Relaxed structures from a DFT study of SiBrN(CH3)2 adsorbed on Si-terminated Mo5Si3(110)

They can include metastable forms and reference structures, such as a clean host or a free molecule. Learned potentials proposed many of the starting structures, and made any amorphous part.

A slab (BrC2H6Mo30NSi25), relaxed in rev-vdW-DF2 with the first 21 atoms held:
65
Lattice="10.0396 0 0 -0.743 10.012 0 0 0 25" pbc="T T F"
Si 9.141 0.834 6
Si 7.344 2.503 6
Si 5.547 4.172 6
Si 3.75 5.84 6
Si 1.953 7.509 6
Si 0.156 9.178 6
Mo 6.842 0.161 7.01
Mo 1.4 1.508 7.01
Mo 3.248 3.498 7.01
Mo 7.846 4.845 7.01
Mo -0.346 6.835 7.01
Mo 4.251 8.183 7.01
Si 4.121 0.834 7.129
Si 0.527 4.172 7.129
Si 6.973 7.509 7.129
Mo 8.93 2.409 8.058
Mo 5.758 2.597 8.058
Mo 5.335 5.746 8.058
Mo 2.164 5.935 8.058
Mo 1.741 9.083 8.058
Mo 8.61 9.272 8.058
Mo 5.007 0.012 9.432
Si 0.771 0.835 9.382
Si 7.453 0.828 9.402
Mo 3.24 1.652 9.422
Mo 1.409 3.353 9.426
Si 3.872 4.175 9.382
Si 7.224 4.17 9.381
Mo -0.354 4.989 9.424
Mo 7.853 6.692 9.43
Si 0.281 7.505 9.381
Si 3.631 7.524 9.402
Mo 6.089 8.329 9.454
Mo 8.935 2.412 10.715
Mo 5.755 2.577 10.73
Mo 5.362 5.779 10.731
Mo 2.162 5.929 10.715
Mo 1.762 9.088 10.73
Mo 8.579 9.243 10.731
Mo 1.418 1.517 11.735
Mo 3.24 3.48 11.735
Mo 7.851 4.849 11.74
Mo -0.35 6.83 11.74
Si 4.117 0.839 11.804
Si 0.523 4.175 11.829
Mo 6.886 0.188 11.864
Si 7.006 7.478 11.89
Mo 4.228 8.137 11.864
Si 9.181 0.85 12.746
Si 5.543 4.164 12.73
Si 3.738 5.799 12.746
Si 0.163 9.183 12.73
Si 7.349 2.536 12.777
Si 1.92 7.502 12.777
Si 5.404 8.966 13.903
N 6.559 7.893 14.713
H 5.194 6.29 14.904
H 8.058 9.372 14.904
H 6.863 5.94 15.444
C 6.072 6.71 15.415
H 8.529 7.733 15.445
C 7.703 8.465 15.415
Br 4.99 0.028 15.576
H 5.778 6.95 16.455
H 7.442 8.742 16.455

A slab (BrC2H6Mo30NSi25), relaxed in rev-vdW-DF2 with the first 21 atoms held:
65
Lattice="10.0396 0 0 -0.743 10.012 0 0 0 25" pbc="T T F"
Si 9.141 0.834 6
Si 7.344 2.503 6
Si 5.547 4.172 6
Si 3.75 5.84 6
Si 1.953 7.509 6
Si 0.156 9.178 6
Mo 6.842 0.161 7.01
Mo 1.4 1.508 7.01
Mo 3.248 3.498 7.01
Mo 7.846 4.845 7.01
Mo -0.346 6.835 7.01
Mo 4.251 8.183 7.01
Si 4.121 0.834 7.129
Si 0.527 4.172 7.129
Si 6.973 7.509 7.129
Mo 8.93 2.409 8.058
Mo 5.758 2.597 8.058
Mo 5.335 5.746 8.058
Mo 2.164 5.935 8.058
Mo 1.741 9.083 8.058
Mo 8.61 9.272 8.058
Mo 5.005 0.022 9.434
Si 0.77 0.844 9.38
Si 7.46 0.856 9.387
Mo 3.242 1.653 9.432
Mo 1.412 3.357 9.425
Si 3.891 4.169 9.388
Si 7.213 4.157 9.385
Mo -0.355 4.989 9.416
Mo 7.852 6.683 9.419
Si 0.272 7.512 9.38
Si 3.629 7.509 9.379
Mo 6.093 8.331 9.42
Mo 2.129 5.927 10.715
Mo 1.754 9.105 10.735
Mo 8.601 9.244 10.716
Mo 8.947 2.424 10.754
Mo 5.753 2.587 10.82
Mo 5.346 5.785 10.753
Mo 6.826 0.057 11.718
Mo 1.42 1.535 11.736
Mo 3.188 3.475 11.733
Mo 4.26 8.204 11.73
Si 4.122 0.837 11.841
Si 0.52 4.173 11.814
Mo 7.891 4.892 11.764
Mo -0.338 6.847 11.752
Si 6.989 7.492 11.817
Si 9.159 0.783 12.732
Si 3.666 5.83 12.715
Si 7.35 2.332 12.818
Si 5.478 4.232 12.77
Si 1.951 7.526 12.77
Si 0.163 9.178 12.767
Si 7.767 4.196 14.132
H 6.159 6.518 14.617
N 5.968 4.398 14.675
H 5.521 2.365 15.105
C 5.731 5.742 15.268
H 4.65 5.92 15.38
C 5.355 3.358 15.543
H 4.273 3.544 15.622
Br 8.971 4.144 16.043
H 6.215 5.782 16.256
H 5.814 3.398 16.542

A slab (BrC2H6Mo30NSi25), relaxed in rev-vdW-DF2 with the first 21 atoms held:
65
Lattice="10.0396 0 0 -0.743 10.012 0 0 0 25" pbc="T T F"
Si 9.141 0.834 6
Si 7.344 2.503 6
Si 5.547 4.172 6
Si 3.75 5.84 6
Si 1.953 7.509 6
Si 0.156 9.178 6
Mo 6.842 0.161 7.01
Mo 1.4 1.508 7.01
Mo 3.248 3.498 7.01
Mo 7.846 4.845 7.01
Mo -0.346 6.835 7.01
Mo 4.251 8.183 7.01
Si 4.121 0.834 7.129
Si 0.527 4.172 7.129
Si 6.973 7.509 7.129
Mo 8.93 2.409 8.058
Mo 5.758 2.597 8.058
Mo 5.335 5.746 8.058
Mo 2.164 5.935 8.058
Mo 1.741 9.083 8.058
Mo 8.61 9.272 8.058
Mo 5.005 0.022 9.421
Si 0.769 0.839 9.372
Si 7.47 0.835 9.372
Mo 3.235 1.659 9.425
Mo 1.405 3.362 9.425
Si 3.867 4.178 9.374
Si 7.233 4.178 9.364
Mo -0.362 5.006 9.439
Si 0.262 7.497 9.41
Si 3.622 7.511 9.373
Mo 6.082 8.34 9.422
Mo 7.843 6.699 9.526
Mo 8.928 2.422 10.732
Mo 5.754 2.597 10.698
Mo 5.359 5.781 10.712
Mo 2.131 5.955 10.747
Mo 1.758 9.096 10.692
Mo 8.605 9.235 10.735
Mo 6.838 0.184 11.725
Mo 1.418 1.56 11.711
Mo 3.236 3.51 11.723
Mo 4.264 8.21 11.714
Si 4.128 0.842 11.828
Si 0.517 4.185 11.796
Mo 7.809 4.759 11.798
Si 6.93 7.607 11.919
Mo -0.278 6.873 11.973
Si 9.162 0.838 12.734
Si 5.496 4.137 12.735
Si 3.772 5.849 12.726
Si 0.226 9.278 12.706
Si 7.327 2.456 12.813
Si 2.039 7.576 12.804
Si 7.679 6.15 13.754
H -0.085 4.603 14.43
N 9.296 6.631 14.367
H 8.701 8.611 14.888
C 0.024 5.532 15.004
H 1.092 5.802 15.041
C 9.332 7.798 15.275
H 0.327 8.161 15.382
Br 6.268 6.316 15.549
H -0.342 5.366 16.033
H 8.951 7.505 16.267

A slab (BrC2H6Mo30NSi25), relaxed in rev-vdW-DF2 with the first 21 atoms held:
65
Lattice="10.0396 0 0 -0.743 10.012 0 0 0 25" pbc="T T F"
Si 9.141 0.834 6
Si 7.344 2.503 6
Si 5.547 4.172 6
Si 3.75 5.84 6
Si 1.953 7.509 6
Si 0.156 9.178 6
Mo 6.842 0.161 7.01
Mo 1.4 1.508 7.01
Mo 3.248 3.498 7.01
Mo 7.846 4.845 7.01
Mo -0.346 6.835 7.01
Mo 4.251 8.183 7.01
Si 4.121 0.834 7.129
Si 0.527 4.172 7.129
Si 6.973 7.509 7.129
Mo 8.93 2.409 8.058
Mo 5.758 2.597 8.058
Mo 5.335 5.746 8.058
Mo 2.164 5.935 8.058
Mo 1.741 9.083 8.058
Mo 8.61 9.272 8.058
Mo 5.014 0.018 9.423
Si 0.752 0.839 9.384
Si 7.47 0.837 9.414
Mo 3.24 1.651 9.415
Mo 1.414 3.357 9.43
Si 7.226 4.149 9.384
Si 3.891 4.159 9.378
Mo -0.351 4.996 9.43
Mo 7.852 6.69 9.415
Si 0.265 7.526 9.378
Si 3.628 7.511 9.369
Mo 6.093 8.34 9.423
Mo 5.351 5.767 10.722
Mo 2.143 5.913 10.726
Mo 1.761 9.101 10.722
Mo 8.953 2.434 10.783
Mo 5.741 2.578 10.77
Mo 8.591 9.254 10.77
Mo 1.493 1.532 11.708
Mo 3.243 3.499 11.729
Mo 7.862 4.939 11.708
Mo -0.346 6.83 11.728
Mo 4.237 8.168 11.704
Si 4.137 0.831 11.792
Si 0.527 4.172 11.846
Si 6.968 7.525 11.792
Mo 6.816 0.132 11.867
Si 9.297 0.845 12.779
Si 7.342 2.659 12.778
Si 5.542 4.234 12.765
Si 3.745 5.854 12.758
Si 1.966 7.505 12.757
Si 0.218 9.178 12.765
N 5.882 9.936 14.312
Si 7.842 1.238 14.507
H 4.967 1.25 14.523
H 7.333 8.385 14.52
H 5.629 7.846 14.611
H 3.818 9.522 14.617
C 5.304 0.273 14.898
C 6.332 8.645 14.895
H 5.379 0.315 15.998
H 6.367 8.719 15.995
Br 8.216 1.643 16.702

A slab (BrC2H6Mo30NSi25), relaxed in rev-vdW-DF2 with the first 21 atoms held:
65
Lattice="10.0396 0 0 -0.743 10.012 0 0 0 25" pbc="T T F"
Si 9.141 0.834 6
Si 7.344 2.503 6
Si 5.547 4.172 6
Si 3.75 5.84 6
Si 1.953 7.509 6
Si 0.156 9.178 6
Mo 6.842 0.161 7.01
Mo 1.4 1.508 7.01
Mo 3.248 3.498 7.01
Mo 7.846 4.845 7.01
Mo -0.346 6.835 7.01
Mo 4.251 8.183 7.01
Si 4.121 0.834 7.129
Si 0.527 4.172 7.129
Si 6.973 7.509 7.129
Mo 8.93 2.409 8.058
Mo 5.758 2.597 8.058
Mo 5.335 5.746 8.058
Mo 2.164 5.935 8.058
Mo 1.741 9.083 8.058
Mo 8.61 9.272 8.058
Mo 5.007 0.013 9.434
Si 0.77 0.837 9.38
Si 7.455 0.825 9.41
Mo 3.239 1.655 9.416
Mo 1.407 3.351 9.426
Si 3.87 4.174 9.381
Si 7.223 4.168 9.379
Mo -0.355 4.987 9.425
Mo 7.856 6.689 9.411
Si 0.281 7.504 9.379
Si 3.633 7.522 9.408
Mo 6.089 8.335 9.438
Mo 8.931 2.406 10.729
Mo 5.756 2.575 10.732
Mo 5.354 5.767 10.728
Mo 2.156 5.922 10.727
Mo 1.753 9.097 10.73
Mo 8.582 9.262 10.731
Mo 1.414 1.515 11.732
Mo 3.243 3.491 11.736
Mo 7.854 4.854 11.73
Mo -0.349 6.832 11.732
Si 4.109 0.849 11.784
Si 0.527 4.17 11.832
Si 7.009 7.479 11.793
Mo 4.221 8.139 11.842
Mo 6.859 0.184 11.922
Si 5.547 4.173 12.743
Si 0.143 9.172 12.747
Si 9.177 0.831 12.775
Si 7.344 2.542 12.781
Si 3.756 5.817 12.768
Si 1.926 7.509 12.777
Si 5.333 9.08 13.998
H 4.884 1.576 14.528
H 3.302 0.807 14.866
Br 6.743 7.656 15.137
C 4.353 0.893 15.207
N 4.273 9.614 15.261
H 2.601 8.469 15.877
H 4.346 1.351 16.213
C 3.641 8.694 16.194
H 4.197 7.751 16.252
H 3.601 9.138 17.203
